Simulation summary

Formula; Space group; Theory; Magnetic moment [Bohr magnetons per atom]
KBaCrO₄; Pnma, No. 62; r2SCAN+U; 0.14
Na₅AmTaP₄; Cc, No. 9; r²SCAN; 0.64